Ni2RuW [I-4m2] / DFT-r2SCAN (remark: without LO-TO splitting) / highest-frequency Γ mode without LO–TO splitting: 245 cm-1
LaPd2GeSi [I4mm] / DFT-r2SCAN / calculated band gap: 0.0 eV
Cu3Ag5 [P4/mmm], +1.5% [110] uniaxial strain / rMS-RPBEl / DOS within ~0.2 eV of E_F: 0.280 states/eV per atom
α-Ti [P63/mmc], +2.4% biaxial strain in the (10-10) plane, other dimensions held / DFT-PBEsol / DOS within ~0.2 eV of E_F: 1.199 states/eV per atom / average v_F: 2.589 10⁵ m/s / E_strain: 16.17 meV per atom / mean in-plane normal stress in the tension-positive convention: 6.012 GPa
Ba3SrTa2Se9 [P-3m1] / DFT-HSE06 / electron band mass: 0.29 m_e
GaTi3N [Pm-3m] / DFT-r2SCAN / lattice parameter along the a axis: 4.092 angstrom / density: 5.509 g/cc / average nearest-neighbor distance ⟨d_NN⟩: 2.216 angstrom / average distance d_avg from Ga to the 12 nearest atoms: 2.894 angstrom
TiIrMgAl [F-43m] / PBEsol+DMFT / maximum long-time d-shell magnetic moment in the paramagnetic phase: 0.054 μB / largest instantaneous d-shell moment m_inst: 1.636 μB
PbCaSr2Te4 [P2/m], +1.5% [001] uniaxial strain / evGW0@r2SCAN / calculated minimum direct energy gap: 3.139 eV